First-principles data

The (10-12) surface of Sn3TeS5 [P31m] was studied in r²SCAN+rVV10, where its surface energy equals 0.36 J/m². CrB-type scandium monosilicide(101) was studied in r²SCAN, where its surface energy equals 1.32 J/m². The (103) surface of LiBaGaP2 [I-4m2] was studied in r²SCAN (remark: may be polar), where its surface energy equals 0.60 J/m². AgInGeTe₄(101) [I4̄] was studied in r²SCAN (remark: may be polar), where its surface energy equals 0.35 J/m². The (321) surface of CsRbCd3Te4 [Ima2] was studied in r²SCAN+rVV10, where its surface energy equals 0.31 J/m². Within r²SCAN+U, mercurous tungstate(241̄) [C2/c] is found to have a surface energy of 0.33 J/m². Ti(TeO₃)₂(001) [P2₁/c] was studied in r²SCAN+rVV10, where its surface energy equals 0.75 J/m². Hf₂ZrN(100) [Cmmm] was studied in r²SCAN, where its surface energy equals 1.89 J/m². L10 iron palladium(110) [P4/mmm] was studied in r²SCAN, where its surface energy equals 1.95 J/m². RhSbAs(100) [P2₁/c] was studied in r²SCAN, where its surface energy equals 1.07 J/m². bismuth iridate(100) [Fd3̄m] was studied in r²SCAN, where its surface energy equals 1.31 J/m². Within r²SCAN, the (010) surface of Ba5Pd6 [Cmmm] is found to have a surface energy of 0.33 J/m². The (11-23) surface of Ga4BiSb3 [R3m] was studied in r²SCAN, where its surface energy equals 0.59 J/m². Within r²SCAN, Hf₂TiNb₃O₉N₃(301) [P2₁] is found to have a surface energy of 1.31 J/m². The (1-10) surface of TiSnF6 [P1] was studied in r²SCAN, where its surface energy equals 0.26 J/m². The (210) surface of AgO [Pm-3n] was studied in r²SCAN (remark: perhaps lowered by a distortion), where its surface energy equals 0.78 J/m². Within r²SCAN, LaBi₃Te₆(101̄) [C2/m] is found to have a surface energy of 0.23 J/m². silicon carbide(100) [P4₂/mnm] was studied in r²SCAN, where its surface energy equals 1.87 J/m². In experiments on SiC (phase not stated), the mean surface energy is 2.8 J/m² (ceramic). Within r²SCAN, the (001) surface of Cs8Ta6O19 [I4/m] is found to have a surface energy of 0.33 J/m². Within r²SCAN, Ag₆TeO₁₂(0001) [R3̄] is found to have a surface energy of 0.25 J/m². Within r²SCAN+rVV10, the (111) surface of Cs2TiTe3 [Cmcm] is found to have a surface energy of 0.24 J/m². Within r²SCAN, the (110) surface of Sm4TaN5 [C2/m] is found to have a surface energy of 1.30 J/m². Within r²SCAN, Sr₃Bi₄O₉(001) [Cc] is found to have a surface energy of 0.55 J/m². Li₂Ti₃Pd₂AuIn₂Al(116) [I4̄m2] was studied in r²SCAN, where its surface energy equals 1.68 J/m². Within r²SCAN, the (100) surface of Bi4GeO7Te [Pmc21] is found to have a surface energy of 0.42 J/m². Within r²SCAN, the (101) surface of Ti2Co2SnSe [P-4m2] (no spin) (remark: may be polar) is found to have a surface energy of 1.78 J/m². Within r²SCAN+D4, the (10-2) surface of Li2Ag4Te3 [P21/c] is found to have a surface energy of 0.35 J/m². Within r²SCAN+rVV10, the (110) surface of Ti2Ta2Ga5Sb3 [P2] is found to have a surface energy of 1.36 J/m². Within r²SCAN, Tm₂BiO₂(103) [I4/mmm] is found to have a surface energy of 0.91 J/m². Within r²SCAN, Pt₂TiO₆(101̄2) [P3̄1m] (remark: may be polar) is found to have a surface energy of 1.32 J/m². The (001) surface of V2Mo2C3 [I4/mmm] was studied in r²SCAN, where its surface energy equals 1.96 J/m². The (001) surface of Ca3Mg6SnGeSi3 [P4mm] was studied in r²SCAN, where its surface energy equals 0.54 J/m².